Relaxed structures from a DFT study of SiH2I2 adsorbed on Co/Si-terminated CoSi(100) precovered with 20.5 Co per nm²

They can include metastable forms and reference structures, such as a clean host or a free molecule. Learned potentials proposed many of the starting structures, and made any amorphous part.

A slab (Co72H2I2Si49, net moment 39.7 μB), relaxed in rev-vdW-DF2 with the first 48 atoms held:
125
Lattice="12.4992 0 0 -3.1248 9.3744 0 0 0 27.5" pbc="T T F"
Co 0 2.219 6
Co 6.25 2.219 6
Co 3.125 5.344 6
Co 9.374 5.344 6
Co 0 8.469 6
Co 6.25 8.469 6
Si 0.983 0 6.055
Si 7.232 0 6.055
Si 4.107 3.125 6.055
Si 10.357 3.125 6.055
Si 0.983 6.25 6.055
Si 7.232 6.25 6.055
Si 4.687 0.58 6.874
Si 10.937 0.58 6.874
Co 2.468 1.562 6.929
Co 8.718 1.562 6.929
Si 1.562 3.704 6.874
Si 7.812 3.704 6.874
Co -0.657 4.687 6.929
Co 5.593 4.687 6.929
Si -1.562 6.829 6.874
Si 4.687 6.829 6.874
Co 2.468 7.812 6.929
Co 8.718 7.812 6.929
Co 4.687 2.468 8.21
Co 10.937 2.468 8.21
Co 1.562 5.593 8.21
Co 7.812 5.593 8.21
Co -1.562 8.718 8.21
Co 4.687 8.718 8.21
Si 0.58 1.562 8.264
Si 6.829 1.562 8.264
Si 3.704 4.687 8.264
Si 9.954 4.687 8.264
Si 0.58 7.812 8.264
Si 6.829 7.812 8.264
Co 5.344 0 9.138
Co 11.594 0 9.138
Si 3.125 0.983 9.084
Si 9.374 0.983 9.084
Co 2.219 3.125 9.138
Co 8.469 3.125 9.138
Si 0 4.107 9.084
Si 6.25 4.107 9.084
Co -0.906 6.25 9.138
Co 5.344 6.25 9.138
Si 3.125 7.232 9.084
Si 9.374 7.232 9.084
Co 0.001 2.216 10.422
Co 6.256 2.216 10.422
Co 3.126 5.34 10.425
Co 9.379 5.34 10.426
Co 0.003 8.463 10.423
Co 6.251 8.464 10.425
Si 4.116 3.122 10.466
Si 10.364 3.126 10.476
Si 7.239 6.249 10.473
Si 0.99 6.25 10.477
Si -2.136 9.373 10.472
Si 4.113 9.371 10.475
Si 4.678 0.569 11.297
Si 10.924 0.574 11.294
Co 2.476 1.557 11.341
Co 8.729 1.556 11.348
Si 1.55 3.7 11.298
Si 7.805 3.697 11.297
Co 5.606 4.683 11.343
Si -1.572 6.822 11.299
Si 4.674 6.822 11.302
Co 8.726 7.807 11.346
Co -0.642 4.683 11.352
Co 2.483 7.804 11.356
Co 4.709 2.465 12.593
Co 10.958 2.464 12.612
Co 1.589 5.598 12.617
Co 7.836 5.588 12.609
Co -1.547 8.714 12.607
Co 4.707 8.713 12.613
Si 0.604 1.514 12.699
Si 6.851 1.511 12.702
Si 3.73 4.632 12.689
Si 9.982 4.639 12.709
Si 0.603 7.77 12.704
Si 6.851 7.759 12.707
Co 5.285 0.009 13.503
Co 11.536 0.001 13.497
Co 2.16 3.13 13.493
Co 8.418 3.129 13.505
Co 5.291 6.247 13.502
Co -0.958 6.259 13.509
Si 3.149 1.03 13.557
Si 9.404 1.018 13.565
Si 0.039 4.15 13.575
Si 6.279 4.146 13.555
Si 3.155 7.287 13.613
Si 9.4 7.273 13.566
Co 0.075 2.218 14.8
Co 6.328 2.23 14.805
Co 3.208 5.317 14.776
Co 9.448 5.357 14.811
Co 0.06 8.487 14.803
Co 6.318 8.466 14.814
Co 4.056 3.05 14.968
Co 10.32 3.068 14.996
Co 0.966 6.211 14.975
Co 7.171 6.178 15.002
Co -2.212 9.309 15
Co 4.072 9.321 14.983
Co 2.356 1.585 15.63
Co 8.612 1.625 15.63
Co 5.496 4.694 15.633
Co -0.773 4.78 15.628
Co 8.596 7.853 15.64
Co 4.664 0.819 15.701
Co 10.942 0.771 15.692
Co 1.561 3.915 15.702
Co 7.829 3.9 15.711
Co -1.564 7.047 15.705
Co 4.704 6.984 15.71
Co 2.315 7.937 15.685
I 3.416 7.604 18.003
I 1.452 3.88 18.259
H 0.218 6.929 18.432
Si 1.441 6.277 18.98
H 1.536 6.31 20.472

A slab (Co72H2I2Si49, net moment 39.7 μB), relaxed in rev-vdW-DF2 with the first 48 atoms held:
125
Lattice="12.4992 0 0 -3.1248 9.3744 0 0 0 27.5" pbc="T T F"
Co 0 2.219 6
Co 6.25 2.219 6
Co 3.125 5.344 6
Co 9.374 5.344 6
Co 0 8.469 6
Co 6.25 8.469 6
Si 0.983 0 6.055
Si 7.232 0 6.055
Si 4.107 3.125 6.055
Si 10.357 3.125 6.055
Si 0.983 6.25 6.055
Si 7.232 6.25 6.055
Si 4.687 0.58 6.874
Si 10.937 0.58 6.874
Co 2.468 1.562 6.929
Co 8.718 1.562 6.929
Si 1.562 3.704 6.874
Si 7.812 3.704 6.874
Co -0.657 4.687 6.929
Co 5.593 4.687 6.929
Si -1.562 6.829 6.874
Si 4.687 6.829 6.874
Co 2.468 7.812 6.929
Co 8.718 7.812 6.929
Co 4.687 2.468 8.21
Co 10.937 2.468 8.21
Co 1.562 5.593 8.21
Co 7.812 5.593 8.21
Co -1.562 8.718 8.21
Co 4.687 8.718 8.21
Si 0.58 1.562 8.264
Si 6.829 1.562 8.264
Si 3.704 4.687 8.264
Si 9.954 4.687 8.264
Si 0.58 7.812 8.264
Si 6.829 7.812 8.264
Co 5.344 0 9.138
Co 11.594 0 9.138
Si 3.125 0.983 9.084
Si 9.374 0.983 9.084
Co 2.219 3.125 9.138
Co 8.469 3.125 9.138
Si 0 4.107 9.084
Si 6.25 4.107 9.084
Co -0.906 6.25 9.138
Co 5.344 6.25 9.138
Si 3.125 7.232 9.084
Si 9.374 7.232 9.084
Co 0.001 2.215 10.426
Co 6.254 2.215 10.424
Co 3.126 5.34 10.424
Co 9.379 5.339 10.423
Co 0.007 8.465 10.424
Co 6.25 8.464 10.422
Si 7.24 0.001 10.476
Si 4.114 3.125 10.473
Si 10.363 3.123 10.478
Si 0.989 6.248 10.476
Si 7.239 6.246 10.47
Si -2.134 9.371 10.468
Si 4.68 0.573 11.298
Si 10.922 0.573 11.298
Co 2.481 1.558 11.343
Si 1.549 3.699 11.299
Si 7.802 3.695 11.3
Co 5.601 4.682 11.345
Si -1.57 6.818 11.299
Si 4.674 6.824 11.294
Co 2.479 7.808 11.349
Co 8.731 7.804 11.339
Co 8.734 1.555 11.356
Co -0.644 4.679 11.356
Co 4.709 2.464 12.609
Co 10.96 2.465 12.619
Co 1.582 5.589 12.612
Co 7.827 5.589 12.604
Co -1.539 8.713 12.599
Co 4.711 8.714 12.615
Si 0.605 1.506 12.69
Si 6.857 1.516 12.704
Si 3.726 4.637 12.707
Si 9.974 4.64 12.704
Si 0.604 7.762 12.706
Si 6.855 7.76 12.689
Co 5.297 0.01 13.512
Co 2.169 3.124 13.498
Co 8.41 3.131 13.506
Co -0.96 6.252 13.508
Co 5.288 6.25 13.495
Co 8.417 9.368 13.484
Si 3.154 1.021 13.555
Si 9.407 1.034 13.608
Si 6.275 4.146 13.566
Si 0.027 4.162 13.603
Si 3.155 7.272 13.563
Si 9.402 7.272 13.556
Co 0.091 2.208 14.775
Co 6.319 2.222 14.807
Co 3.193 5.355 14.812
Co 9.44 5.358 14.804
Co 0.074 8.483 14.807
Co 6.333 8.452 14.784
Co 4.045 3.06 15.001
Co 10.335 3.083 14.967
Co 0.943 6.195 14.995
Co 7.165 6.185 14.994
Co -2.207 9.308 14.987
Co 4.088 9.315 14.998
Co 2.368 1.581 15.627
Co 5.463 4.737 15.638
Co 8.617 7.824 15.636
Co 2.359 7.885 15.623
Co 4.695 0.784 15.712
Co 10.977 0.762 15.673
Co 8.581 1.683 15.684
Co 1.583 3.878 15.701
Co 7.786 3.94 15.694
Co -0.795 4.791 15.693
Co 4.696 7.026 15.693
Co -1.572 7.057 15.701
I 9.697 0.957 17.944
I -0.007 4.227 18.073
H 9.235 4.154 18.496
Si 10.314 3.228 18.951
H 10.389 3.08 20.44

A slab (Co72H2I2Si49, net moment 40.1 μB), relaxed in rev-vdW-DF2 with the first 48 atoms held:
125
Lattice="12.4992 0 0 -3.1248 9.3744 0 0 0 27.5" pbc="T T F"
Co 0 2.219 6
Co 6.25 2.219 6
Co 3.125 5.344 6
Co 9.374 5.344 6
Co 0 8.469 6
Co 6.25 8.469 6
Si 0.983 0 6.055
Si 7.232 0 6.055
Si 4.107 3.125 6.055
Si 10.357 3.125 6.055
Si 0.983 6.25 6.055
Si 7.232 6.25 6.055
Si 4.687 0.58 6.874
Si 10.937 0.58 6.874
Co 2.468 1.562 6.929
Co 8.718 1.562 6.929
Si 1.562 3.704 6.874
Si 7.812 3.704 6.874
Co -0.657 4.687 6.929
Co 5.593 4.687 6.929
Si -1.562 6.829 6.874
Si 4.687 6.829 6.874
Co 2.468 7.812 6.929
Co 8.718 7.812 6.929
Co 4.687 2.468 8.21
Co 10.937 2.468 8.21
Co 1.562 5.593 8.21
Co 7.812 5.593 8.21
Co -1.562 8.718 8.21
Co 4.687 8.718 8.21
Si 0.58 1.562 8.264
Si 6.829 1.562 8.264
Si 3.704 4.687 8.264
Si 9.954 4.687 8.264
Si 0.58 7.812 8.264
Si 6.829 7.812 8.264
Co 5.344 0 9.138
Co 11.594 0 9.138
Si 3.125 0.983 9.084
Si 9.374 0.983 9.084
Co 2.219 3.125 9.138
Co 8.469 3.125 9.138
Si 0 4.107 9.084
Si 6.25 4.107 9.084
Co -0.906 6.25 9.138
Co 5.344 6.25 9.138
Si 3.125 7.232 9.084
Si 9.374 7.232 9.084
Co 0.003 2.215 10.423
Co 6.253 2.214 10.423
Co 3.13 5.34 10.423
Co 9.377 5.342 10.423
Co 0.002 8.465 10.425
Co 6.253 8.464 10.425
Si 0.99 0.001 10.476
Si 4.114 3.123 10.472
Si 10.363 3.125 10.472
Si 0.991 6.249 10.469
Si 7.24 6.249 10.475
Si 4.113 9.372 10.474
Si 4.677 0.57 11.302
Si 10.926 0.574 11.294
Co 8.726 1.556 11.345
Si 1.551 3.696 11.295
Si 7.801 3.699 11.294
Co -0.649 4.687 11.344
Co 5.606 4.681 11.344
Si -1.573 6.826 11.3
Si 4.676 6.822 11.298
Co 8.732 7.807 11.35
Co 2.478 1.556 11.354
Co 2.479 7.806 11.351
Co 4.708 2.466 12.604
Co 10.955 2.467 12.604
Co 1.588 5.588 12.599
Co 7.835 5.59 12.612
Co -1.541 8.722 12.616
Co 4.704 8.711 12.61
Si 0.601 1.52 12.711
Si 6.85 1.51 12.703
Si 3.732 4.638 12.698
Si 9.979 4.641 12.702
Si 0.606 7.762 12.698
Si 6.855 7.762 12.702
Co 5.285 0.008 13.518
Co 11.531 0.008 13.497
Co 2.162 3.136 13.507
Co 8.412 3.127 13.498
Co -0.96 6.266 13.51
Co 5.295 6.254 13.505
Si 3.164 1.029 13.582
Si 9.401 1.025 13.562
Si 6.28 4.145 13.564
Si 0.023 4.161 13.555
Si 3.146 7.273 13.585
Si 9.411 7.274 13.575
Co 6.314 2.217 14.809
Co 0.063 2.256 14.812
Co 3.213 5.331 14.801
Co 9.451 5.339 14.803
Co 0.051 8.453 14.783
Co 6.324 8.474 14.801
Co 4.066 3.057 14.988
Co 10.3 3.07 14.992
Co 0.965 6.185 14.967
Co 7.191 6.182 15.004
Co -2.196 9.344 14.97
Co 4.074 9.315 14.977
Co 2.334 1.648 15.633
Co 8.609 1.614 15.636
Co -0.744 4.737 15.626
Co 5.488 4.727 15.638
Co 8.582 7.894 15.622
Co 4.648 0.805 15.746
Co 10.94 0.791 15.696
Co 1.574 3.913 15.72
Co 7.815 3.893 15.697
Co -1.581 7.034 15.72
Co 4.716 7.006 15.7
Co 2.368 7.858 15.667
I 2.12 8.871 18.067
I -1.853 7.629 18.189
H 0.905 5.851 18.573
Si 0.46 7.189 19.054
H 0.46 7.338 20.541

A slab (Co72H2I2Si49, net moment 38.2 μB), relaxed in rev-vdW-DF2 with the first 48 atoms held:
125
Lattice="12.4992 0 0 -3.1248 9.3744 0 0 0 27.5" pbc="T T F"
Co 0 2.219 6
Co 6.25 2.219 6
Co 3.125 5.344 6
Co 9.374 5.344 6
Co 0 8.469 6
Co 6.25 8.469 6
Si 0.983 0 6.055
Si 7.232 0 6.055
Si 4.107 3.125 6.055
Si 10.357 3.125 6.055
Si 0.983 6.25 6.055
Si 7.232 6.25 6.055
Si 4.687 0.58 6.874
Si 10.937 0.58 6.874
Co 2.468 1.562 6.929
Co 8.718 1.562 6.929
Si 1.562 3.704 6.874
Si 7.812 3.704 6.874
Co -0.657 4.687 6.929
Co 5.593 4.687 6.929
Si -1.562 6.829 6.874
Si 4.687 6.829 6.874
Co 2.468 7.812 6.929
Co 8.718 7.812 6.929
Co 4.687 2.468 8.21
Co 10.937 2.468 8.21
Co 1.562 5.593 8.21
Co 7.812 5.593 8.21
Co -1.562 8.718 8.21
Co 4.687 8.718 8.21
Si 0.58 1.562 8.264
Si 6.829 1.562 8.264
Si 3.704 4.687 8.264
Si 9.954 4.687 8.264
Si 0.58 7.812 8.264
Si 6.829 7.812 8.264
Co 5.344 0 9.138
Co 11.594 0 9.138
Si 3.125 0.983 9.084
Si 9.374 0.983 9.084
Co 2.219 3.125 9.138
Co 8.469 3.125 9.138
Si 0 4.107 9.084
Si 6.25 4.107 9.084
Co -0.906 6.25 9.138
Co 5.344 6.25 9.138
Si 3.125 7.232 9.084
Si 9.374 7.232 9.084
Co 0.007 2.22 10.43
Co 6.243 2.214 10.423
Co 3.127 5.334 10.428
Co 9.379 5.338 10.423
Co 0.012 8.468 10.412
Co 6.257 8.468 10.422
Si 0.993 0.012 10.465
Si 4.107 3.117 10.479
Si 10.365 3.125 10.482
Si 0.992 6.241 10.472
Si 7.242 6.252 10.471
Si 4.117 9.372 10.464
Si 4.668 0.571 11.309
Si 10.931 0.578 11.307
Co 8.732 1.556 11.336
Si 1.551 3.687 11.316
Si 7.801 3.704 11.287
Co 5.601 4.685 11.343
Si -1.577 6.81 11.293
Si 4.682 6.818 11.298
Co 2.494 7.8 11.338
Co 8.73 7.813 11.334
Co 2.471 1.559 11.37
Co -0.651 4.681 11.364
Co 4.678 2.465 12.632
Co 10.957 2.469 12.622
Co 1.58 5.579 12.614
Co 7.837 5.6 12.604
Co -1.504 8.7 12.552
Co 4.72 8.718 12.595
Si 6.843 1.509 12.665
Si 3.732 4.621 12.7
Si 9.973 4.645 12.741
Si 0.621 7.758 12.665
Si 6.868 7.777 12.693
Si 0.616 1.508 12.778
Co 11.521 0.036 13.511
Co 8.388 3.119 13.465
Si 6.275 4.146 13.539
Co -0.955 6.266 13.523
Co 5.317 6.263 13.508
Co 2.196 9.368 13.49
Si 9.37 1.026 13.579
Co 2.16 3.129 13.554
Si 0.027 4.132 13.587
Si 3.171 7.289 13.564
Si 9.401 7.336 13.56
Si 3.165 1.037 13.668
Co 6.299 2.201 14.738
Co 3.214 5.35 14.739
Co 9.443 5.464 14.829
Co 0.159 8.415 14.76
Co 6.314 8.432 14.787
Co 0.042 2.25 14.886
Co -2.022 9.237 14.861
Co 4.059 3.05 15.05
Co 10.248 3.143 14.955
Co 0.927 6.165 14.982
Co 7.209 6.244 15.01
Co 4.084 9.311 14.993
Co 7.819 3.938 15.632
Co 5.54 4.742 15.601
Co -0.808 4.752 15.629
Co 8.617 8.015 15.649
Co 4.752 0.719 15.703
Co 10.698 0.902 15.682
Co 8.511 1.698 15.686
Co 4.707 7.002 15.749
Co -1.54 7.061 15.74
Co 2.379 7.866 15.662
Co 2.25 1.676 15.768
Co 1.546 3.991 15.785
Si 0.186 0.772 16.722
H 9.543 1.015 16.828
I 2.573 6.008 17.427
I 4.029 2.232 17.617
H 0.321 0.749 18.22

A slab (Co72H2I2Si49, net moment 37.4 μB), relaxed in rev-vdW-DF2 with the first 48 atoms held:
125
Lattice="12.4992 0 0 -3.1248 9.3744 0 0 0 27.5" pbc="T T F"
Co 0 2.219 6
Co 6.25 2.219 6
Co 3.125 5.344 6
Co 9.374 5.344 6
Co 0 8.469 6
Co 6.25 8.469 6
Si 0.983 0 6.055
Si 7.232 0 6.055
Si 4.107 3.125 6.055
Si 10.357 3.125 6.055
Si 0.983 6.25 6.055
Si 7.232 6.25 6.055
Si 4.687 0.58 6.874
Si 10.937 0.58 6.874
Co 2.468 1.562 6.929
Co 8.718 1.562 6.929
Si 1.562 3.704 6.874
Si 7.812 3.704 6.874
Co -0.657 4.687 6.929
Co 5.593 4.687 6.929
Si -1.562 6.829 6.874
Si 4.687 6.829 6.874
Co 2.468 7.812 6.929
Co 8.718 7.812 6.929
Co 4.687 2.468 8.21
Co 10.937 2.468 8.21
Co 1.562 5.593 8.21
Co 7.812 5.593 8.21
Co -1.562 8.718 8.21
Co 4.687 8.718 8.21
Si 0.58 1.562 8.264
Si 6.829 1.562 8.264
Si 3.704 4.687 8.264
Si 9.954 4.687 8.264
Si 0.58 7.812 8.264
Si 6.829 7.812 8.264
Co 5.344 0 9.138
Co 11.594 0 9.138
Si 3.125 0.983 9.084
Si 9.374 0.983 9.084
Co 2.219 3.125 9.138
Co 8.469 3.125 9.138
Si 0 4.107 9.084
Si 6.25 4.107 9.084
Co -0.906 6.25 9.138
Co 5.344 6.25 9.138
Si 3.125 7.232 9.084
Si 9.374 7.232 9.084
Co 0.004 2.214 10.428
Co 6.255 2.216 10.425
Co 3.13 5.344 10.426
Co 9.374 5.334 10.42
Co 0.004 8.463 10.426
Co 6.253 8.466 10.42
Si 0.99 0.003 10.474
Si 4.116 3.128 10.471
Si 10.365 3.125 10.475
Si 0.99 6.248 10.472
Si 7.239 6.248 10.476
Si 4.116 9.37 10.465
Si 4.674 0.574 11.3
Si 10.93 0.573 11.298
Co 2.483 1.557 11.345
Co 8.734 1.556 11.342
Si 1.55 3.691 11.302
Si 7.805 3.7 11.3
Co -0.641 4.675 11.348
Co 5.611 4.686 11.346
Si -1.587 6.822 11.283
Si 4.677 6.819 11.304
Co 8.724 7.807 11.344
Co 2.479 7.811 11.354
Co 4.713 2.473 12.602
Co 10.954 2.466 12.611
Co 1.597 5.588 12.601
Co 7.834 5.589 12.62
Co -1.527 8.711 12.603
Co 4.707 8.712 12.598
Si 0.612 1.514 12.724
Si 6.863 1.51 12.672
Si 3.742 4.641 12.701
Si 9.97 4.635 12.713
Si 0.603 7.764 12.711
Si 6.848 7.764 12.7
Co -1.029 6.243 13.448
Co 5.311 0.024 13.503
Co 11.517 0.017 13.505
Co 2.178 3.139 13.498
Co 8.424 3.135 13.506
Co 5.284 6.256 13.526
Si 9.402 1.024 13.563
Si 3.17 1.067 13.59
Si 0.052 4.169 13.591
Si 6.279 4.171 13.587
Si 3.146 7.306 13.588
Si 9.377 7.283 13.575
Co 6.325 2.211 14.716
Co 0.049 2.263 14.79
Co 3.196 5.408 14.791
Co 0.851 6.322 14.825
Co 6.32 8.468 14.81
Co 0.137 8.564 14.798
Co 9.434 5.363 14.852
Co -2.14 9.292 14.89
Co 4.033 3.018 15.007
Co 10.314 3.106 14.996
Co 7.183 6.203 15.008
Co 4.073 9.295 14.984
Co 8.617 1.606 15.612
Co -1.521 7.089 15.632
Co 10.877 0.837 15.732
Co 2.281 1.622 15.688
Co 1.573 3.919 15.696
Co 7.813 3.884 15.736
Co -0.711 4.76 15.681
Co 5.464 4.784 15.681
Co 4.7 7.053 15.744
Co 2.376 7.87 15.712
Co 8.586 7.886 15.653
Co 4.762 0.797 15.766
H 3.241 4.141 16.03
H 10.36 5.582 16.276
Si 1.84 5.898 16.771
I 0.38 0.379 17.386
I 5.892 2.839 17.398
